DFT results

crystal & system & theory & remark & electron barrier Φ$_{e}$ at the interface with negative bound polarization charge [eV] & Φ$_{n}$ (P pointing toward the interface) [eV] & φ$_{Bp}$ at the interface where P points from the electrode into the film [eV] & depth of the valence-band maximum below the electrode Fermi level (P toward the interface) [eV] \\
\hline
shorted capacitor of wurtzite Al0.67Sc0.33N (0001) on Ti-ended TiN(111) and under Ru(0001) & 8 cation planes thick, ordered alloy with zigzag chains of the rarer cation, rock-salt TiN and hcp Ru strained to fit the film, abrupt single-domain model, polarized toward the top interface & RPBE on r2SCAN+rVV10 geometries & the same calculation in HSE06 missed its lab check; the bottom electrode is strained by up to 5.6% & 0.60 & 1.47 & 2.42 & 1.55 \\
wurtzite GaN(0001) capacitor with short-circuited Ag(111) electrodes & 8 cation planes thick, fcc Ag strained to fit the film, abrupt single-domain model & PBEsol with a finer k-mesh on r2SCAN+rVV10 geometries & the same calculation in HSE06 missed its lab check; in GaN, electron barriers came out too high and hole barriers too low & 1.50 & 0.71 & 0.45 & 1.24 \\